KBaB5O9 (P21/c) by r2SCAN → ΔE(VB1–VB2) 0.00 eV